DFT results

HSE06 hybrid DFT predicts that ZrFeOs2B2 (Cmmm) (spins up-up-down) (remark: doubtful) has an energy difference E − E(ferromagnetic start) of 81.69 meV per Fe atom.
DFT (PBEsol) predicts that TaRh2Al (P4/mmm) (-3% uniaxial strain along [110]) has an atomic volume of 14.1 Å³ per atom.
HSE06+D3(BJ) gives C8H2Br4O4 (C2/m) a calculated minimum direct band gap of 4.377 eV.
HSE06 hybrid DFT gives Cs₂KCrBrCl₅ (I4mm) (remark: doubtful: it includes the strain energy of another functional's geometry) a formation energy from the elements of -1.83 eV/atom.